According to r²SCAN, interstitial F at the Σ3 (111)[1-10] STGB in CsCl-structured RuAl (3.24 solute atoms per nm²) has a min. F-Al interatomic distance, d_min of 2.04 Å, a net atomic charge of the F solute from Bader analysis of -0.96 e and a grain boundary expansion relative to the clean boundary, measured along the boundary normal of 0.07 Å.